rhombohedral CaHgBr₃ in R3c | PET-MAD-S 1.6 (machine-learned potential) | frequency of the lowest Γ-point optical mode (negative values denote imaginary frequencies) -86.94 cm^-1
monoclinic KH₂PO₃S in Cm, +2% (100) biaxial strain | DFT (PBEsol) | frequency of the lowest Γ-point optical mode (negative values denote imaginary frequencies) 75.21 cm^-1 | orientationally averaged electronic relative permittivity εr,∞ 2.758 | static refractive index n(0) averaged over directions 1.661
SnSSe, freestanding sheet, -1% equibiaxial in-plane strain | CHGNet 0.3.0 (machine-learned potential) | frequency of the lowest Γ-point optical mode (negative values denote imaginary frequencies) 99.75 cm^-1
GaAl3N4 in P-4m2, -3.6% biaxial strain in the (110) plane | BLYP | frequency of the lowest Γ-point optical mode (negative values denote imaginary frequencies) 185.3 cm^-1